{"compound": "Co", "space_group": "P63/mmc", "system": "in tension along [2-1-13], other stresses relaxed", "method": "PBEsol", "lowest phonon frequency at 7.5% tensile strain (small-supercell wavevectors, translational modes excluded, negative if imaginary) [THz]": 1.92}
{"compound": "IrAl3", "space_group": "P63/mmc", "system": "Na3As-type structure, in shear on (01-10) along [2-1-10], other stresses relaxed", "method": "r2SCAN", "lowest phonon frequency on a small supercell's q-grid at shear strain γ = 21% (zone-center acoustic modes omitted, negative for an unstable mode) [THz]": 1.38}
{"compound": "gallium antimonide (GaSb)", "space_group": "F4̄3m, #216", "system": "in shear on (110) along [1-10], other stresses relaxed", "method": "r2SCAN", "lowest phonon frequency on a small supercell's q-grid at shear strain γ = 24.5% (zone-center acoustic modes omitted, negative for an unstable mode) [THz]": 1.44}
{"compound": "titanium silicide (Ti₅Si₃)", "space_group": "P6₃/mcm, #193", "system": "Mn5Si3-type structure, in tension along [10-10], other stresses relaxed", "method": "r2SCAN", "lowest q = 0 optical-mode frequency at 15% tensile strain, with imaginary frequencies reported as negative [THz]": 2.63, "lowest q = 0 optical-mode frequency at 17.5% tensile strain, with imaginary frequencies reported as negative [THz]": 1.21}
{"compound": "magnesium aluminum oxide (MgAl₂O₄)", "space_group": "Fd3̄m, #227", "system": "spinel structure, in tension along [111], other stresses relaxed", "method": "r2SCAN", "lowest phonon frequency at 17.5% tensile strain (small-supercell wavevectors, translational modes excluded, negative if imaginary) [THz]": 2.43}
{"compound": "molybdenum silicide (Mo₃Si)", "space_group": "Pm3̄n, #223", "system": "Cr3Si-type structure, in tension along [110], other stresses relaxed", "method": "r2SCAN", "remark": "past the first instability in r2SCAN", "lowest phonon frequency at 20% tensile strain (small-supercell wavevectors, translational modes excluded, negative if imaginary) [THz]": -1.54}
{"compound": "indium nitride (InN)", "space_group": "P6₃mc, #186", "system": "wurtzite structure, in tension along [2-1-10], other stresses relaxed", "method": "r2SCAN", "lowest phonon frequency at 17.5% tensile strain (small-supercell wavevectors, translational modes excluded, negative if imaginary) [THz]": 1.78}
{"compound": "ScN", "space_group": "Fm-3m", "system": "in shear on (001) along [110], other stresses relaxed", "method": "r2SCAN", "remark": "past the first instability in r2SCAN", "lowest phonon frequency on a small supercell's q-grid at shear strain γ = 21% (zone-center acoustic modes omitted, negative for an unstable mode) [THz]": -4.38}
{"compound": "intermetallic Mo₃Al", "space_group": "Pm3̄n, #223", "system": "Cr3Si-type structure, in tension along [100], other stresses relaxed", "method": "r2SCAN", "remark": "past the first instability in r2SCAN", "lowest phonon frequency at 20% tensile strain (small-supercell wavevectors, translational modes excluded, negative if imaginary) [THz]": -1.56}